Q: What does HSE06 (partly with r²SCAN force constants) + T-matrix and Boltzmann transport give for Co at the Ga position in wurtzite gallium nitride (space group P6_3mc, #186) (charge state +2, free-carrier scattering neglected, defect concentration 1 × 10²⁰ cm⁻³, directionally averaged) (remark: the same calculation in r2SCAN missed its lab check on dopants that give free carriers; the defect's scattering is probably a little low; the change in the bonds probably reaches beyond the atoms calculated; from a small supercell, whose images affect the defect strongly)?
A: The reduction in lattice thermal conductivity at room temperature is 33 % and the increase in inverse thermal conductivity at room temperature is 2.0 m K/kW.